[DFT-r2SCAN] Pt-Be compound PtBe5 in F-43m, no. 216: mean Bader atomic volume of platinum = 31.9 Å^3, mean Bader atomic volume of beryllium = 2.2 Å^3